DFT results

According to PBEsol, the band of the Si-O stretch of OH bonded to Hf and Si (one mode per cell) at the reacting site after the step O-H* + Hf(OMe)4 → O-Hf(OMe)3* + MeOH on SiO₂(101) (α-cristobalite, 4.9 single silanols/nm²) (simulation cell of 1.6 nm²) (remark: not checked against measurements; the product may have lower forms; rough, from few k-points) has an infrared intensity (per cell, summed over both in-plane directions) of 170 km/mol.